Crystal	Case	Method	Remark	Result
low-density a-InGaZnO4 (ρ = 5.24 g/cm³)	O atom (bonded to 2 In and 1 Zn at 1.92 to 2.14 Å), quenched structure 7, no defects	LAK on r²SCAN geometries	such values missed their lab check; a learned potential made the glass	quadrupole coupling C_Q of ¹⁷O 4.10 MHz
hydroxylated (101) face of α-cristobalite SiO2 with 4.9 OH nm⁻² present as single silanols	band of the O-H stretch of hydrogen-bonded OH bonded to Si (the lower in wavenumber of 2 such; one mode per cell) at the reacting site before the step O-Hf(C5H5)(NMe2)2* → O-HfH(C5H5)(NMe2)* + MeN=CH2 (earlier: HfCp(NMe2)3 binds at O-H and loses NMe2 as HNMe2), cell area 1.6 nm²	GGA-PBEsol	not checked against measurements; rough, from few k-points	infrared intensity (per cell, summed over both in-plane directions) 1600 km/mol
aminated monoclinic HfO2(001), with 3.8 bridging NH2 and 3.8 bridging OH per nm²	etch step *Hf + *NH2 + HCl(g) → *Hf-Cl + NH3(g) (HCl turning NH2 into NH3), 1.06 nm² surface cell	r²SCAN+rVV10	the surface is metastable, as it has a lower form	length of the new Hf-Cl bond in the product 2.53 Å
H2O on Ru(10-15) with 13.3 preadsorbed O atoms per nm²	surface cell area 1.35 nm²	rev-vdW-DF2	this method missed its lab check on clean surfaces; the layer rearranges into a higher form than its reference, and a lower one may exist; the search may have missed a lower arrangement of the layer	adsorption energy (negative if bound) -0.60 eV; change in adsorption energy from the clean surface (positive if weaker) 0.24 eV